{"formula": "[CeO(C2H5NO2)(H2O)5]²⁺ in aqueous solution", "case": "pentagonal bipyramidal, singlet, ligand bound by 1 carboxyl O, protonated at amine N; ligand, in any protonation state: glycinate", "xc": "B3LYP-D4/C-PCM with 12 explicit outer waters", "remark": "a species may have a lower form", "mean coordination bond length ⟨Ce–O(carboxyl)⟩ [Å]": 2.372, "mean Ce–O(oxido) bond length [Å]": 1.873, "mean Ce–O(H2O) bond length [Å]": 2.562, "nHB donated to outer-shell waters": 11, "count of accepted hydrogen bonds from outer-sphere water": 5}